1. Nb3WFe2 (P4/mmm), no spin: r²SCAN theoretical electronic band gap 0.00 eV
2. orthorhombic nickel antimonide (Ni$_3$Sb$_2$) (Ibam), biaxially strained by -1% in the (001) plane: PBEsol+DMFT theoretical electronic band gap 0.00 eV
3. hexagonal Ga$_2$AsTe (P6$_3$/mmc): rev-vdW-DF2 theoretical electronic band gap 0.00 eV
4. TiAg6Al5 (Cmmm): MS2 theoretical electronic band gap 0.00 eV
5. orthorhombic Al-Mo compound AlMo$_3$ (Immm): MS1 theoretical electronic band gap 0.00 eV; vs experimental value: AlMo3 (A15, Pm-3n): band gap = 0 eV (a metal, no gap)
6. Mg3HgZn2S6 (P1), P1 order with 50% unlike pairs: GW (G0W0@r2SCAN) theoretical electronic band gap 3.56 eV
7. kyanite (Al$_2$SiO$_5$), biaxially strained by +2% in the (001) plane: DD-r2SCANH (remark: doubtful: a label or description may not fit the structure that was computed) theoretical electronic band gap 9.43 eV; vs experimental value: unstrained Al2SiO5 (kyanite, P-1): band gap = 9.4 eV (300 K, normal-incidence specular reflectance)
8. cubic Pd-Al compound Pd$_3$Al (Fm-3m): MS2 theoretical electronic band gap 0.00 eV